Compound; Symmetry; Case; Theory; Remark; Formation energy [eV]
ordered Cd₀.₂₅Hg₀.₂₅Zn₀.₅S; Pm, monoclinic; neutral cadmium-on-zinc antisite (site 2 of 2), 32-atom simulation cell, with respect to the elemental phases; PBEsol; -; 0.26
Ge₅Se₆; C2/m, monoclinic; neutral germanium-site vacancy (site 3 of 3), 33-atom simulation cell, Ge-rich chemical potentials; SG4; doubtful: it includes the strain energy of another functional's geometry; 0.74
SnGe10Si; P3m1; neutral Si-on-Sn antisite, 48-atom cell, from the pure elements; r2SCAN-L; doubtful: it includes the strain energy of another functional's geometry; -0.32
ordered Mg₀.₄Hg₀.₂Zn₀.₄Se; Cm, monoclinic; neutral selenium-site vacancy (next to 3 Hg and 1 Mg), 30-atom simulation cell, with respect to the elemental phases; r2SCAN+D4; -; 1.76
Ga5AlAs2Sb4; Pm; neutral Ga vacancy (site 1 of 5), 24-atom cell, from the pure elements; r²SCAN; doubtful; 2.39
Ti12InSn3; Pmmm; neutral Ti vacancy (site 1 of 5), 32-atom cell, from the pure elements; SevenNet-l3i5 (machine-learned potential); -; 1.35
AlTaY; P4/nmm, tetragonal; neutral aluminum-site vacancy, 24-atom simulation cell, with respect to the elemental phases; OFR2; doubtful: it includes the strain energy of another functional's geometry; 2.62
ordered Mg₀.₂₅Cd₀.₇₅S₀.₅Se₀.₅; Amm2, orthorhombic; neutral sulfur-site vacancy (next to 4 Cd), 32-atom simulation cell, with respect to the elemental phases; r²SCAN; -; 2.96
B4PAs2Sb; Pmm2; neutral P vacancy, 32-atom cell, from the pure elements; MACE-MPA-0 (machine-learned potential); -; 3.66
ordered Ga₀.₈Al₀.₂P₀.₄As₀.₆; P1, triclinic; neutral gallium-site vacancy (site 3 of 4), 30-atom simulation cell, with respect to the elemental phases; PBEsol; doubtful; 3.71
CaZn2Al2; I4/mmm; neutral Ca vacancy, 25-atom cell, from the pure elements; PET-MAD-S 1.6 (machine-learned potential); -; 3.34
CuPd₂Sn; P4/mmm, tetragonal; neutral copper-site vacancy, 32-atom simulation cell, with respect to the elemental phases; r²SCAN; -; 0.42
NbRhSi; Pnma, orthorhombic; neutral rhodium-site vacancy, 24-atom simulation cell, with respect to the elemental phases; PBEsol; -; 3.08
AlCuTi; P-6m2, hexagonal; neutral titanium-site vacancy, 36-atom simulation cell, with respect to the elemental phases; PBEsol; -; 2.65
La₃Sb; Pm-3m, cubic; neutral native antimony interstitial, 32-atom simulation cell, Sb-rich chemical potentials; r2SCAN+SOC; doubtful: it includes the strain energy of another functional's geometry; 0.61
TiV4Mo3; P4/mmm; neutral Ti vacancy, 32-atom cell, from the pure elements; HSE06; doubtful: it includes the strain energy of another functional's geometry; 2.93
AlAu₃Pd₄; I4/mmm, tetragonal; neutral palladium-site vacancy, 32-atom simulation cell, with respect to the elemental phases; r²SCAN; -; 1.08
KLuW2O8; C2/c; neutral O vacancy (site 3 of 4), 48-atom cell, from the pure elements; PBEsol; -; 5.33
Ag₅In₄; P-1, triclinic; neutral indium-site vacancy (next to 9 Ag and 3 In), 36-atom simulation cell, In-rich chemical potentials; PET-OMAD-S (machine-learned potential); doubtful; 0.59
MoSi₄TiW₂; Pmm2, orthorhombic; neutral silicon-site vacancy (next to 4 Mo, 6 Si and 2 W), 32-atom simulation cell, with respect to the elemental phases; PET-OMAD-S (machine-learned potential); -; 3.09
S₈TaZr₃; R-3m, rhombohedral; neutral carbon interstitial, 24-atom simulation cell, with respect to the elemental phases; TM; doubtful: it includes the strain energy of another functional's geometry; 2.16
NbBSe; R-3m; neutral B vacancy, 24-atom cell, from the pure elements; LAK; doubtful: it includes the strain energy of another functional's geometry; 2.32
Co₈Pt; I4/mmm, tetragonal; neutral cobalt-site vacancy (next to 10 Co and 2 Pt), 27-atom simulation cell, Co-rich chemical potentials; r²SCAN; -; 1.49
Mo₅Ta₃; P4/mmm, tetragonal; neutral molybdenum-site vacancy (next to 2 Mo and 6 Ta), 32-atom simulation cell, Ta-rich chemical potentials; r2SCAN+SOC; -; 3.46